First-principles data

According to r2SCAN+SOC, the point defect Cd_Pd in La2Ir3PdAl4 (P-4m2, tetragonal) (1 in every 4 substituted) has a density of states within about 0.4 eV of the Fermi level of 0.631 states/eV per atom.
According to r²SCAN, As substituting for N (next to 1 Mo and 5 Ta) in Ta3MoN4 (P2/m) (1 in 16) has a density of states within about 0.4 eV of the Fermi level of 0.325 states/eV per atom.
According to r²SCAN, VMoPt4Si6 (Pm, monoclinic) has a density of states within about 0.4 eV of the Fermi level of 0.214 states/eV per atom.
At the r²SCAN level, a neutral Au vacancy in PtPd6Au2 (C2/m) (36-atom cell) shows a density of states within about 0.4 eV of the Fermi level of 1.431 states/eV per atom.
At the HSE level, a neutral H interstitial in Sc3Zn2Ga (P4/mmm) (24-atom cell) shows a density of states within about 0.4 eV of the Fermi level of 0.453 states/eV per atom.
At the HSE level, Hf5TaRu6 (Immm) shows a density of states within about 0.4 eV of the Fermi level of 0.294 states/eV per atom.
At the optB88-vdW level, the point defect Ti_Hf (14-fold site) in Hf4O (Pm-3m, cubic) (1 in every 32 substituted) shows a density of states within about 0.4 eV of the Fermi level of 0.765 states/eV per atom.
According to GGA-PBEsol, the point defect W_V in VPt4 (C2/m, monoclinic) (1 in every 6 substituted) has a density of states within about 0.4 eV of the Fermi level of 1.080 states/eV per atom.